Calculated properties

Cr5 Mn2 O12 (space group Cc, monoclinic) by r2SCAN+U → density 4.95 g/cm³
hexagonal La2O3 (space group P-3m1, trigonal) by r2SCAN → density 6.58 g/cm³; vs measured: density = 6.51 g/cm³ (theoretical full density)